According to r2SCAN+rVV10 with HSE06 band edges, N substituting for Se in orthorhombic Sb₂Se₃ in Pnma (4c site, 3-fold coordinated by antimony, average site–Sb distance 2.87 Å) (remark: a further charge may be stable; this method missed its lab check) has a lower limit of the stable charge states of -1 e. At the TASK on r2SCAN geometries level, heavily bismuth-doped GaN (P63mc, 6.25% of the nitrogen replaced, 2.7×10²¹ dopant atoms/cm³) (regularly spaced neutral dopants, constrained to the pristine r2SCAN cell, no SO coupling) (remark: not checked against measurements) shows a theoretical mean energy of the third-lowest impurity band in the gap (above the valence band edge) of 2.18 eV, a theoretical bottom of the third-lowest impurity band in the gap (above the valence band edge) of 1.27 eV, a theoretical top of the third-lowest impurity band in the gap (above the valence band edge) of 2.86 eV, a filling of the third-lowest impurity band in the gap of 100 %, a share on Bi of the third-lowest impurity band in the gap of 38 % and a share on Bi's neighbors of the third-lowest impurity band in the gap of 24 %.